First-principles data

| Crystal | Symmetry | Method | Remark | Conduction-band effective mass [m_0] |
|---|---|---|---|---|
| Li2TiWO6 | R3 | DFT (PBEsol) | doubtful | 2.71 |